DFT (LDA) predicts that GeSiO4(010) surface (Cmmm, #65) (9.2 Å film) has an electron affinity of 5.72 eV. r2SCAN+D3(BJ) gives a sheet of In3Se2S (Cm) (2 layers) (remark: doubtful) an electron affinity of 4.53 eV. DFT-PBE predicts that the (11-20) surface of Hg2Zn2S3Se (P3m1) (10.2 Å film) has an electron affinity of 4.55 eV. DFT-PBE predicts that AlGaAs2(100) surface (P-4m2, #115) (10.2 Å film) has an electron affinity of 4.31 eV.